| Formula | Symmetry | System | Method | Remark | Result |
|---|---|---|---|---|---|
| GeO<sub>5</sub>Y<sub>2</sub> | C2/c | +2.4% biaxial strain in the (100) plane | DFT-PBEsol | - | computed bandgap 4.1 eV |
| CuInSb<sub>2</sub>Zn | Pmmm | at 1.5 GPa | PET-OMat-S (machine-learned potential) | - | mean atomic volume 23 A^3/atom |
| SrHfTe6 | - | sheet | DFT-r2SCAN | doubtful | work function 5.2 eV |
| Co<sub>7</sub>W | Pmm2 | - | DFT-r2SCAN | - | computed bandgap 0.0 eV |
| As<sub>3</sub>In<sub>4</sub>Sb | P-43m | - | DFT-PBEsol | doubtful | lowest zone-centre optic mode frequency (negative when imaginary) 42.54 cm-1 |
| W3MoS4Se4 | Pm | +1.5% uniaxial strain along [010] | PBE+D3(BJ) | - | electron effective mass 0.67 mₑ |
| Fe<sub>4</sub>LuO<sub>8</sub>Sc | C2/m | - | DFT-r2SCAN | not the ground state | density of states N(E) averaged over approximately E<sub>F</sub> ± 0.4 eV 0.330 states/eV per atom; DOS spin polarization near E<sub>F</sub> -100 %; maximum spin magnetic moment on a single atom 3.628 μB |
| MoO<sub>6</sub>W | - | atomically thin sheet | LAK | doubtful | EA 7.8 eV |